* luzonite-type Ga3AlAs4, In substitutional on Al, ordered phase of the alloy: r2SCAN meta-GGA indium Bader net charge at a total defect charge of 0 0.82 e